Computed values

compound & space group & functional & computed Eg [eV] \\
\hline
KNa4I5 & R-3m & r2SCAN & 4.41 \\
TaCo5 & Cmmm & PBEsol+SOC & 0.00 \\